| formula | symmetry | functional | remark | result | experiment |
|---|---|---|---|---|---|
| In3GaNAs3 | R3m, No. 160 | MACE-MPA-0 (machine-learned potential) | without LO-TO splitting | highest optical phonon frequency at Γ 516 cm⁻¹ | - |
| CsH | Pm-3m, No. 221 | r2SCAN | - | calculated direct gap Eg,dir 3.156 eV | CsH (Fm-3m): band gap = 4.4 eV (at zero pressure) |